Computed values

Task: estimate the r2SCAN+U result for Sr$_{3}$CaMnO$_{6}$ (R-3c).
Answer: 3d-projected electron count per Mn site in the occupied bands 4.8, occupied Mn 3d band center relative to the valence band maximum -3.29 eV, 2p-projected electron count per O site in the occupied bands 5.2 and occupied O 2p band center relative to the valence band maximum -1.44 eV

Task: estimate the r²SCAN result for Ca$_{2}$Au$_{4}$Al$_{5}$ (Fmmm).
Answer: 5d-projected electron count per Au site in the occupied bands 9.6, gold 5d band centre (filled states only, Fermi level at zero) -5.62 eV, 3p-projected electron count per Al site in the occupied bands 2.6 and aluminum 3p band centre (filled states only, Fermi level at zero) -3.57 eV